Within r²SCAN, Au<sub>2</sub>Pt<sub>3</sub>Ba (P6/mmm) is found to have a bare intraband plasma frequency ħω_p of 4.02 eV, a lowest principal unscreened plasma frequency of 3.56 eV, a plasmonic FOM (−Re ε/Im ε) at 633 nm of 0.19, a total solar absorptance of an opaque surface of 43 %, a luminous transmittance T<sub>lum</sub> for a 10 nm thin film of 23 % and a mean interband ε″ (800–2500 nm) of 24.